First-principles data

| compound | system | functional | remark | activation energy for reaction out of the adsorbed state from the Arrhenius equation at 250 °C [eV] | log10(k/s⁻¹) from the adsorbed state at 250 °C | lg(k_rev/s⁻¹), T = 250 °C | log10 of the reaction probability at 250 °C |
|---|---|---|---|---|---|---|---|
| a-SiO2 (4.1 OH/nm²) | reaction O-H* + Ta(NMe2)5 → O-Ta(NMe2)4* + HNMe2 (Ta(NMe2)5 = pentakis(dimethylamido)tantalum) at a full inhibitor layer of (dimethylamino)trimethylsilane (bound by SiMe3(NMe2) + H* → SiC3H9* + C2H7N; 2.8 per nm²), less one molecule per cell,, lateral cell area 1.45 nm², under 10 Pa of gas | transition-state theory on rev-vdW-DF2//r2SCAN+rVV10 | not checked against measurements; one patch of a glass that a learned potential made; the slab has a lower form; with estimated vibrations | 0.77 | 3.9 | 7.8 | -10.9 |